dinickel silicide [Pnma, orthorhombic], interstitial Ar (Ar_i) diffusion, host Si pushed off its site and replaced by Ar in the relaxed initial state by RPBE on rescaled r2SCAN geometries (remark: not checked against measurements; the whole cell distorts with the interstitial, so it may depend much on the cell's size; the small cell strains the interstitial, raising its energy; the small cell strains the saddle, raising its energy; one hop wasn't confirmed by a DFT saddle, so a barrier may be higher; a lower path may have been missed; reaching this path from the most stable site may cost more) → [010] migration barrier ΔE_mig without zero-point vibrational energy (ZPVE) 0.74 eV, activation energy for migration parallel to [010] including r2SCAN zero-point energy 0.74 eV
iridium monosilicide [Pnma, orthorhombic], interstitial P (P_i) diffusion, host Si pushed off its site and replaced by P in the relaxed initial state by PBEsol on rescaled r2SCAN geometries (remark: not checked against measurements; the lowest interstitial has a host atom off its site, which may take a high barrier to reach; in the undisturbed crystal it would dissolve less, bind to vacancies more strongly and perhaps move faster; one hop wasn't confirmed by a DFT saddle, so a barrier may be higher) → [010] migration barrier ΔE_mig without zero-point vibrational energy (ZPVE) 1.12 eV, activation energy for migration parallel to [010] including r2SCAN zero-point energy 1.10 eV